Simulation summary

- a-InGaZnO4 cooled at a rate of 270 × 10¹² K/s, O atom (neighbours Ga at 1.99 Å (which has 5 O), In at 2.06 Å (4 O), In at 2.07 Å (5 O); 3.16 Å from the defect) at an O vacancy (charge 0; the missing O was bonded to 2 In, 1 Ga and 1 Zn; nearest metals Zn at 1.8 Å, In at 1.9 Å, In at 2.7 Å, Ga at 3.3 Å and Ga at 3.5 Å): HSE06 ΔSCF on r2SCAN geometries (remark: not checked against measurements; a learned potential made the glass; includes a lasting rearrangement of the glass) O 1s chemical shift in binding energy, referenced to the average of all O sites in the defect-free film -0.06 eV